We ran HSE06 on C interstitial near the nitrided SiO2/4H-SiC interface on the polar faces (0.6 Å into the amorphous SiO2 from interface 2, the C face, (000-1), of 4H-SiC against nitrided SiO2, bonded to 2 C at charge +2, bonded to 1 C + 3 Si at charge -2) (remark: one site in one model; its rebonding leaves an atom further out short of a bond; the defect moves or rebonds away from this site) and found that its net spin moment (charge state 0) is 0.00 μB, its length of the C atom's shortest bond, to Si (charge state 0) is 1.792 Å and its intrinsic atomic orbital (IAO) charge of the C atom (charge state 0) is -1.20 e.